{"formula": "MgHf11Si8", "sg": "P4/m", "xc": "PET-OMat-S (machine-learned potential)", "bulk elastic modulus [GPa]": 136}
{"formula": "ordered SnS1.75Se0.25", "sg": "Pm, #6", "xc": "PET-OMAD-S+D3(BJ) (machine-learned potential)", "bulk elastic modulus [GPa]": 44}
{"formula": "GeSi3C4", "sg": "P3m1", "xc": "GFN1-xTB (tight binding)", "bulk elastic modulus [GPa]": 194}
{"formula": "PbSnSSe", "sg": "R3m", "xc": "optB88-vdW", "bulk elastic modulus [GPa]": 36}